Q: What does rev-vdW-DF2//r2SCAN+rVV10 give for the reaction HCl(g) → HCl(surface, split or whole) on initially clean rutile GeO₂(110) with 3.7 adsorbed HCl molecules per nm² (A = 1.07 nm² per surface cell) (remark: not checked against measurements; sensitive to the slab's thickness)?
A: The mean reaction energy (from zero up to this coverage) is -1.37 eV and the mean reaction energy (from 2.8 per nm² up to this coverage) is -0.87 eV.

Task: estimate the r2SCAN+rVV10 result for the reaction 1/2 H2(g) → H(surface) on hexagonal 4H-SiC(11-20), initially bare, with H adsorbed at 14.9 per nm² (A = 1.07 nm² per surface cell) (remark: this method missed its lab check on metals).
Answer: mean reaction energy (from zero up to this coverage) -1.30 eV and mean reaction energy (from 11.2 per nm² up to this coverage) -1.32 eV

Q: What does r2SCAN+rVV10 give for the reaction NH3(g) → N(surface) + 3/2 H2(g) on N-covered Mo(211) at a coverage of 8.3 N atoms/nm², starting from the clean surface (A = 0.97 nm² per surface cell) (remark: this method missed its lab check; a rebuilt layer, which a real surface needn't reach; r2SCAN+rVV10's magnetism here may be an artefact)?
A: The mean reaction energy (from zero up to this coverage) is -0.71 eV.

Task: estimate the rev-vdW-DF2//r2SCAN+rVV10 result for the reaction HBr(g) → Br(surface) + 1/2 H2(g) on Br-covered Ag(111) at a coverage of 1.2 Br atoms/nm², starting from the clean surface (A = 0.86 nm² per surface cell) (remark: r2SCAN+rVV10 missed its lab check).
Answer: mean reaction energy (from zero up to this coverage) -1.14 eV

Task: estimate the RPBE//r2SCAN+rVV10 result for the reaction HCl(g) → Cl(surface) + 1/2 H2(g) on initially clean Ge(100)-p(2×2) with buckled dimers after adsorption of 7.8 Cl atoms per nm² (A = 1.28 nm² per surface cell) (remark: r2SCAN+rVV10 missed its lab check on metals; a rebuilt layer, which a real surface needn't reach).
Answer: mean reaction energy (from zero up to this coverage) -0.60 eV

Q: What does r2SCAN+rVV10 give for the reaction HF(g) → HF(surface, split or whole) on Si(110), with one H on each top Si atom, after adsorbing 2.4 HF per nm² (1.25 nm² cell) (remark: this method missed its lab check on metals; a rebuilt layer, which a real surface needn't reach)?
A: The mean reaction energy (from 1.6 per nm² up to this coverage) is -0.94 eV.

Task: estimate the RPBE//r2SCAN+rVV10 result for the reaction 1/2 N2(g) → N(surface) on N-covered Rh(100) at a coverage of 7.0 N atoms/nm², starting from the clean surface (A = 1.15 nm² per surface cell) (remark: r2SCAN+rVV10 missed its lab check; r2SCAN+rVV10's magnetism here may be an artefact).
Answer: mean reaction energy (from zero up to this coverage) -0.08 eV and mean reaction energy (from 3.5 per nm² up to this coverage) -0.02 eV

Task: estimate the r2SCAN+rVV10 result for the reaction HBr(g) → HBr(surface, split or whole) on previously adsorbate-free (10-10) face of GaN loaded with 2.0 HBr per square nanometer (A = 0.99 nm² per surface cell) (remark: not checked against measurements).
Answer: mean reaction energy (from zero up to this coverage) -3.47 eV and mean reaction energy (from 1.0 per nm² up to this coverage) -3.66 eV

Q: What does r2SCAN+rVV10 give for the reaction O(surface) + 2 HCl(g) → 2 Cl(surface) + H2O(g) on (010)-oriented α-phase MoO₃ (initially adsorbate-free) with 2 Cl substituted per O removed, at 1.5 O removed per nm² (A = 1.29 nm² per surface cell) (remark: not checked against measurements; a rebuilt layer, which a real surface needn't reach; the slab may be too thin)?
A: The mean reaction energy (from zero up to this coverage) is 0.28 eV and the mean reaction energy (from 0.8 per nm² up to this coverage) is 0.02 eV.

Task: estimate the RPBE//r2SCAN+rVV10 result for the reaction O(g) → O(surface) on initially bare cubic TaN(100), after adsorbing 7.8 O per nm² (0.77 nm² cell) (remark: not checked against measurements; a rebuilt layer, which a real surface needn't reach; r2SCAN+rVV10's magnetism here may be an artefact; the starting surface has a lower form).
Answer: mean reaction energy (from zero up to this coverage) -6.76 eV

Q: What does HSE06//r2SCAN+rVV10 give for the reaction OH(surface) + HBr(g) → Br(surface) + H2O(g) on AlN(10-10):OH,H (one OH per top Al, one H per top N) with 2.2 OH nm⁻² → Br (A = 0.93 nm² per surface cell) (remark: not checked against measurements; the starting surface has a lower form)?
A: The mean reaction energy (from zero up to this coverage) is -0.11 eV and the mean reaction energy (from 1.1 per nm² up to this coverage) is -0.07 eV.

Q: What does rev-vdW-DF2//r2SCAN+rVV10 give for the reaction H(g) → H(surface) on GaAs(110) + 13.3 H/nm² (adsorbed on the bare surface) (A = 1.35 nm² per surface cell) (remark: r2SCAN+rVV10 missed its lab check on metals; a rebuilt layer, which a real surface needn't reach)?
A: The mean reaction energy (from zero up to this coverage) is -2.36 eV.

Task: estimate the r2SCAN+rVV10 result for the reaction OH(surface) + 1/2 Br2(g) → Br(surface) + 1/2 O2(g) + 1/2 H2(g) on hydroxylated rutile SnO2(110), with 4.7 terminal OH and 4.7 bridging OH per nm², after replacing 2.3 OH per nm² by Br (1.29 nm² cell) (remark: not checked against measurements; sensitive to the slab's thickness).
Answer: mean reaction energy (from zero up to this coverage) 1.51 eV

Q: What does r2SCAN+rVV10 give for the reaction 1/2 H2(g) → H(surface) on H-covered Nb(110) at a coverage of 4.3 H atoms/nm², starting from the clean surface (A = 0.92 nm² per surface cell) (remark: this method missed its lab check)?
A: The mean reaction energy (from zero up to this coverage) is -1.09 eV and the mean reaction energy (from 3.3 per nm² up to this coverage) is -1.09 eV.

Q: What does RPBE//r2SCAN+rVV10 give for the reaction 1/2 I2(g) → I(surface) on I-covered Ru(10-10) at a coverage of 4.4 I atoms/nm², starting from the clean surface (A = 0.92 nm² per surface cell) (remark: r2SCAN+rVV10 missed its lab check; r2SCAN+rVV10's magnetism here may be an artefact)?
A: The mean reaction energy (from zero up to this coverage) is -1.90 eV and the mean reaction energy (from 2.2 per nm² up to this coverage) is -1.91 eV.

Q: What does rev-vdW-DF2//r2SCAN+rVV10 give for the reaction NH2(surface) + 1/2 Br2(g) → Br(surface) + 1/2 N2(g) + H2(g) on β-Si₃N₄(10-10) with surface densities of 4.5 nm⁻² NH₂ and 4.5 nm⁻² NH, following replacement of 4.5 nm⁻² NH₂ with Br (A = 1.32 nm² per surface cell) (remark: not checked against measurements)?
A: The mean reaction energy (from zero up to this coverage) is 0.38 eV.